Calculated properties

According to ωB97X-D3(BJ), gaseous AlCp⁺ (doublet, cation of: (cyclopentadienyl)aluminium) has a distance from central Al to ligand C of 2.142 Å.

According to ωB97X-D3(BJ), the product complex of the gas-phase reaction Al(CH3)3 + Si(OH)3(Si(OH)3) → Al(Si(OH)3)(CH3)2 + Si(OH)3(CH3) (singlet; second reactant: a molecular model of an oxygen vacancy, which is an Si-Si bond; surface modeled: silica) has an interatomic distance R(Al-C) for the bond cleaved during the reaction of 4.73 Å, a Mayer bond order for the aluminum–carbon bond that undergoes cleavage in the reaction of 0.00, a d(Si–Si) of the breaking bond of 3.69 Å, a MBO of the breaking Si–Si bond of 0.00, a d(Al–Si) for the bond formed by the reaction of 2.48 Å and an Al-Si Mayer bond order (bond formed by the reaction) of 0.80.

According to ωB97X-D3(BJ), the first-order saddle point on the gas-phase ligand-exchange pathway from Rh(CH2CHCH2)3 + AlI3 to Rh(CH2CHCH2)2I + Al(CH2CHCH2)I2 (singlet path, step 1 of 2) has a d(Al–C) for the bond formed by the reaction of 2.06 Å and an Al-C Mayer bond order (bond formed by the reaction) of 0.79.

At the ωB97X-D3(BJ) level, the transition state of the gas-phase ligand exchange Si(CH3)3(N(CH3)2) + AlH3 → SiH(CH3)2(N(CH3)2) + AlH2(CH3) (singlet path) shows a length of the forming Al–C bond of 2.19 Å and a MBO of the forming Al–C bond of 0.46.

At the ωB97X-D3(BJ) level, gas-phase silyl group transfer between Al(C2H5)3 and Si2H6 producing Al(C2H5)2(SiH3) and SiH3CH2CH3 shows a d(Al-C) for the reacting bond of reactant 1 of 1.96 Å, a Mayer bond order of the first reactant's reacting aluminum–carbon bond of 1.03, a net charge on the Al atom in reactant 1 by Hirshfeld partitioning of 0.57 e, a reacting Si–Si bond distance in reactant 2 of 2.33 Å, a Mayer bond index of the reacting Si–Si bond of the second reactant of 0.95 and a Hirshfeld atomic charge of Si at the reaction center in reactant 2 of 0.2 e.

According to PBE0-D3(BJ), gaseous AlEt3(NCMe) (NCMe: acetonitrile) has a r(Al-C) between the central atom and the ligand of 1.985 Å, a r(Al-N) between the central atom and the ligand of 2.051 Å, a q_IAO of the central Al of 1.01 e and a q(Al) of the central atom from Bader analysis of 2.34 e.

According to ωB97X-D3(BJ), gaseous AlEtCl⁻ (singlet, anion of: chloro(ethyl)aluminium) has a distance from central Al to ligand C of 2.040 Å, an aluminum–chlorine distance of 2.298 Å and a ∠C–Al–Cl of 95 degrees.

At the ωB97X-D3(BJ) level, the transition state of the gas-phase reaction Al(CH3CH(CH3)O)(CH3)2 + SiH(OSiH3)3 → Al(Si(OSiH3)3)(CH3CH(CH3)O)(CH3) + CH4 (singlet path; second reactant: a molecular model of a hydride; surface modeled: silica) (remark: another of the model's groups binds in the highest saddle, which may lie too low) shows a d(Al–C) of the breaking bond of 2.15 Å, a breaking-bond Al-C MBO of 0.64, a d(H–Si) of the breaking bond of 1.87 Å, a breaking-bond H-Si MBO of 0.50, a length of the forming Al–Si bond of 3.02 Å and a MBO of the forming Al–Si bond of 0.00.

At the ωB97X-D3(BJ) level, gaseous AlMe(OH2)⁺ (doublet, cation of: aqua(methyl)aluminium) shows an aluminum–carbon distance of 1.940 Å, an aluminum–oxygen distance of 1.939 Å and a ∠C–Al–O of 104 degrees.

At the ωB97X-D3(BJ) level, the gas-phase reaction Al(CH3CH(CH3)O)(CH3)2 + SiH3OSiOSiH3 → Al(Si(CH3)(OSiH3)2)(CH3CH(CH3)O)(CH3) (second reactant: a molecular model of a twofold Si, which is a silylene; surface modeled: silica) (remark: the new group bends back onto the metal, which a surface may not allow) shows an internuclear distance R(Al-C) of the ruptured bond in the reaction product of 3.81 Å, a Mayer bond index for the cleaved Al-C bond in the product of 0.00, an interatomic distance R(Al-Si) of the newly created bond in the product of 2.44 Å, a Mayer bond order of the new Al-Si bond in the product of 0.89, an interatomic distance R(Si-C) of the newly created bond in the product of 1.86 Å and a Mayer bond order of the new Si-C bond in the product of 1.18.

At the PBE0-D3(BJ) level, gaseous Al(nBu)Cl2 shows a r(Al-C) between the central atom and the ligand of 1.939 Å, a r(Al-Cl) between the central atom and the ligand of 2.100 Å, a q_IAO of the central Al of 1.03 e and a q(Al) of the central atom from Bader analysis of 2.34 e.

According to ωB97X-D3(BJ), gaseous Al(iBu)2 (name: diisobutylaluminium) has a distance from central Al to ligand C of 1.981 Å and a C–Al–C valence angle of 118 degrees.

At the ωB97X-D3(BJ) level, an intermediate complex in the ligand exchange Ir(CH2CHCH2)(CO)3 + AlH3 → IrH(CO)3 + AlH2(CH2CHCH2) in the gas phase (singlet, with both the old and the new bonds, off the path) shows a d(Al–C) for the bond formed by the reaction of 1.97 Å and an Al-C Mayer bond order (bond formed by the reaction) of 1.06.

At the ωB97X-D3(BJ) level, gaseous Al(nPr)Cl2⁻ (doublet, anion of: dichloro(propyl)aluminium) shows a distance from central Al to ligand C of 1.995 Å, a distance from central Al to ligand Cl of 2.219 Å, a ∠C–Al–Cl of 107 degrees and a Cl–Al–Cl valence angle of 107 degrees.

According to PBE0-D3(BJ), gaseous AlMe2Br has a r(Al-C) between the central atom and the ligand of 1.942 Å, a r(Al-Br) between the central atom and the ligand of 2.271 Å, a q_IAO of the central Al of 1.07 e and a q(Al) of the central atom from Bader analysis of 2.29 e.

According to ωB97X-D3(BJ), the protonolysis reaction Al(CH3)2Cl(g) + HI(g) → Al(CH3)ClI(g) + CH4(g) has a d(Al-C) for the reacting bond of reactant 1 of 1.94 Å, a Mayer bond order of the first reactant's reacting aluminum–carbon bond of 1.10, a net charge on the Al atom in reactant 1 by Hirshfeld partitioning of 0.58 e, a reacting H-I bond distance in reactant 2 of 1.61 Å and a Mayer bond order of the reacting H-I bond in the second reactant of 0.99.

At the ωB97X-D3(BJ) level, gaseous AlMe(PH3)⁺ (doublet, cation of: methyl(phosphine)aluminium) shows an aluminum–carbon distance of 1.938 Å, an aluminum–phosphorus distance of 2.517 Å and a ∠C–Al–P of 108 degrees.

At the ωB97X-D3(BJ) level, the transition state of the gas-phase ligand exchange MoH2Cp2 + AlCl3 → MoH2CpCl + AlCpCl2 (singlet path, step 2 of 2) shows a d(Al–C) for the bond formed by the reaction of 1.99 Å and an Al-C Mayer bond order (bond formed by the reaction) of 1.22.

According to ωB97X-D3(BJ), the transition state of the gas-phase ligand exchange Al(CH3)2Cl + SiCl4 → Al(CH3)Cl2 + SiCl3CH3 (singlet path) has a d(Al–C) of the breaking bond of 2.03 Å, a breaking-bond Al-C MBO of 0.68, a d(Si–Cl) of the breaking bond of 2.16 Å, a breaking-bond Si-Cl MBO of 0.85, a length of the forming Al–Cl bond of 2.29 Å and a MBO of the forming Al–Cl bond of 0.57.

According to PBE0-D3(BJ), gaseous AlMe2Cl(OMe2) has a r(Al-C) between the central atom and the ligand of 1.958 Å, a r(Al-Cl) between the central atom and the ligand of 2.166 Å, a r(Al-O) between the central atom and the ligand of 1.978 Å, a q_IAO of the central Al of 1.07 e and a q(Al) of the central atom from Bader analysis of 2.38 e.

At the ωB97X-D3(BJ) level, the prereaction complex for gas-phase formation of Al(CH3O)(CH3)2 and CH4 from Al(CH3)3 and CH3OH by protonolysis (singlet) shows an interatomic distance R(Al-C) for the bond cleaved during the reaction of 1.97 Å, a Mayer bond order for the aluminum–carbon bond that undergoes cleavage in the reaction of 1.03, an interatomic distance R(H-O) for the bond cleaved during the reaction of 0.97 Å, a Mayer bond order for the hydrogen–oxygen bond that undergoes cleavage in the reaction of 0.94, a d(Al–O) for the bond formed by the reaction of 2.02 Å and an Al-O Mayer bond order (bond formed by the reaction) of 0.41.

At the ωB97X-D3(BJ) level, gaseous AlMe(OEt)⁻ (singlet, anion of: ethoxo(methyl)aluminium) shows a distance from central Al to ligand C of 2.037 Å, an aluminum–oxygen distance of 1.796 Å and a ∠C–Al–O of 97 degrees.

At the ωB97X-D3(BJ) level, an intermediate of the gas-phase reaction Al(CH3)3 + Si(OH)3(Si(OH)3) → Al(Si(OH)3)(CH3)2 + Si(OH)3(CH3) (singlet, whose only reacting bonds are the old Si-Si and the new Si-C; second reactant: a molecular model of an oxygen vacancy, which is an Si-Si bond; surface modeled: silica) shows an interatomic distance R(Al-C) for the bond cleaved during the reaction of 4.26 Å, a Mayer bond order for the aluminum–carbon bond that undergoes cleavage in the reaction of 0.00, a d(Si–Si) of the breaking bond of 2.43 Å, a MBO of the breaking Si–Si bond of 0.89, a d(Al–Si) for the bond formed by the reaction of 3.03 Å and an Al-Si Mayer bond order (bond formed by the reaction) of 0.03.

According to PBE0-D3(BJ), gaseous Al(nPr)3 has a r(Al-C) between the central atom and the ligand of 1.971 Å, a q_IAO of the central Al of 1.08 e and a q(Al) of the central atom from Bader analysis of 2.27 e.